Formula, Case, Theory, RMS radius of the vertically ionized orbital [Å]
gaseous Ti(SiMe3)(OMe)3, name: trimethoxo(trimethylsilyl)titanium, ωB97M-V//ωB97X-D3(BJ), 1.8